Within r²SCAN+SOC, CoRuTa₂Si₂ in No. 166 is found to have an average DOS within approximately ±0.4 eV of the Fermi level of 0.634 states/eV per atom.
Within optB88-vdW, Cr(Ti) (site 4 of 5) in Ti₅ZrHf₂N₈ in No. 160 (20% Cr) is found to have an average DOS within approximately ±0.4 eV of the Fermi level of 0.371 states/eV per atom, a spin polarization around the Fermi energy of -6.79 %, a total spin magnetic moment of the cell of 1.766 Bohr magnetons and a maximum site-projected spin moment of 1.998 Bohr magnetons.